Calculated properties

1. monoclinic Co₂VTiSi₂ (space group P2₁/m, No. 11): PET-OMat-S (machine-learned potential) formation enthalpy -0.7 eV per atom
2. trigonal Al₆AgCo₃Ru₂ (space group P3̄m1, No. 164): PET-OMat-S (machine-learned potential) formation enthalpy -0.5 eV per atom
3. trigonal AlCo₂Si₂ (space group P3̄m1, No. 164): DFT (PBE) formation enthalpy -0.5 eV per atom
4. KNaLa2Ti4O12 (space group Imm2): DFT (PBE) formation enthalpy -3.1 eV per atom